Compound; Case; Method; Remark; Core-level Al 2p binding-energy shift (relative to the perfect crystal) [eV]; Initial-state part of the Al 2p shift (relative to the perfect crystal) [eV]; Final-state (screening) part of the Al 2p shift (relative to the perfect crystal) [eV]
alpha-aluminum(III) oxide; Pt-on-Al substitution (PtAl), charge +1, atom: Al with 6 O at 1.82 to 2.06 Å, 2.7 Å from the defect; r2SCAN ΔSCF; such values missed their lab check, which had only other elements; 0.77; 0.82; -0.05